First-principles data

- amorphous InGaZnO4, O atom (bonded to 2 In and 1 Ga; 2.82 Å from the defect) at an O vacancy holding one H (charge +1; as H on metal; the missing O was bonded to 1 In, 1 Ga and 1 Zn; nearest metals Ga at 1.8 Å, Zn at 2.1 Å, In at 2.4 Å, Zn at 3.0 Å and Ga at 3.5 Å): HSE06 on r²SCAN geometries (remark: such values missed their lab check; a learned potential made the glass; includes a lasting rearrangement of the glass) ¹⁷O quadrupolar coupling constant C_Q 4.93 MHz
- the gas-phase ligand exchange NbF5 + SiCl4 → NbClF4 + SiCl3F: PW6B95-D3(BJ)//ωB97X-D3(BJ) (remark: not checked against measurements) activation enthalpy ΔH‡ at 298 K for the singlet pathway from isolated reactants 55.8 kJ mol⁻¹